Simulation summary

TaCuGaAl [Pmmm], neutral V(Ta) center, 32-atom host supercell; DFT-PBEsol; density of states within about 0.4 eV of the Fermi energy: 0.292 states/eV per atom
Cu₂GeSe₃ [P31m], Bi(Ge) center, on 1 of 6 sublattice sites; vdW-DF; density of states within about 0.4 eV of the Fermi energy: 0.403 states/eV per atom
KCrS2 [P-3m1], (10-10) surface, 6.2 Å film; DFT-HSE06; valence band maximum below the vacuum level: 5.12 eV
Ru5Pt3 [Cmm2], neutral Pt-on-Ru antisite (next to 5 Pt and 7 Ru), 32-atom cell; r2SCAN+D3(BJ)-ATM; density of states within about 0.4 eV of the Fermi energy: 1.164 states/eV per atom
Hf₅Si₃ [P6₃/mcm], Sc(Hf) center (15-fold site), 10% Sc doping; DFT-r2SCAN; density of states within about 0.4 eV of the Fermi energy: 0.449 states/eV per atom
Nb₄AgAu₃In₄ [Imm2]; DFT-HSE06; density of states within about 0.4 eV of the Fermi energy: 0.585 states/eV per atom; E_mix (ref. NbAuIn and NbAgIn, both P63/mmc): -1.790 meV/atom
double perovskite La₂CoPtO₆; N12; net magnetization: 0.30 μ_B/atom
BaCoF6 [R-3m], (11-20) surface, 7.3 Å film; r2SCAN+rVV10; electron affinity: 7.81 eV